1. Mg3SSe2 (space group P3m1), -1.5% uniaxial strain along [11-20], other dimensions held: GW (G0W0@PBE) calculated energy gap 3.9 eV
2. hexagonal boron nitride, +2% [11-20] uniaxial strain: HSE06@PBE calculated energy gap 4.8 eV; vs experiment: unstrained BN (hexagonal, P63/mmc): band gap 6.0 eV (direct)
3. C15 ZrV2 (space group Fd-3m), -2.4% biaxial strain in the (001) plane: r²SCAN calculated energy gap 0.0 eV; vs experiment: unstrained ZrV2 (Fd-3m): band gap 0 eV (a metal, no gap)
4. VNbSi2 (space group R-3m, #166): revTPSS calculated energy gap 0.0 eV
5. ZrVN2 (space group P-6m2, #187): PW91 calculated energy gap 0.0 eV
6. Ge5Si (space group P3m1, #156), (0001) biaxial strain, ε = +2%: HSE06 calculated energy gap 0.3 eV
7. CdI2-type MgBr2 (space group P-3m1), +1% biaxial strain in the (0001) plane, other dimensions held: GW (G0W0@PBE) calculated energy gap 6.3 eV; vs experiment: unstrained MgBr2 (P-3m1): band gap 8.2 eV
8. BiCl3 (space group Pm-3m), +2% biaxial strain in the (001) plane: PBE+D3 calculated energy gap 1.1 eV